pristine Cu(111), surface Cu atom (bonded to 9 Cu, and to N of the adsorbate; 0.4 Å above the adsorbate-free surface's top heavy atom; one of 3 alike) beside intact adsorbed ZrCp(NMe2)3, coverage 0.67 per nm²
functional: PBEsol ΔSCF on r²SCAN+rVV10 geometries
remark: its lab check passed, but had no case like this
core-level Cu 2p3/2 binding energy (from the Fermi level, calibrated to one measured line): 932.58 eV
core-level Cu 2p3/2 binding-energy shift (relative to the substrate's own line): -0.23 eV